Simulation summary

At the r²SCAN level, InGaSTe2 in Cc (-1.5% biaxial strain in the (001) plane) shows a cell length a of 12.43 Å, a lattice constant b of 7.117 Å, a length of lattice vector c of 8.169 Å, a volumetric mass density of 5.031 g/cm^3, a mean nearest-neighbour distance of 2.429 Å and a shortest Te–neighbor distance in the first coordination shell of 2.639 Å.
At the PET-OMAD-S (machine-learned potential) level, GaAgC4P2N2 in Cmm2 shows a wavenumber of the lowest-lying optical phonon at the Brillouin zone centre (negative if imaginary) of 32.58 1/cm.
According to EAM (force field), CoZr3 in Cmcm (+0.75% shear, axes [010] and [001]) (remark: doubtful: it relaxed to a cell whose proportions differ from the given one's by over 8%) has a ΔE vs. the undeformed cell of 0.176 meV/atom and a σ_shear of 0.381 GPa.
According to PBEsol, ZrSc2In in P4/mmm has a wavenumber of the lowest-lying optical phonon at the Brillouin zone centre (negative if imaginary) of 107.2 1/cm, a phonon-induced electrical resistivity parallel to the basal plane at 300 K of 33.43 uOhm cm, a phonon-limited electrical resistivity ρc at 300 K of 81.94 uOhm cm, an electron-phonon mass enhancement parameter λ of 0.454 and an electron MFP at 300 K of 3.782 nm.